formula, symmetry, functional, theoretical energy gap [eV]
Ba2CN2I2, C2/m, HSE, 4.67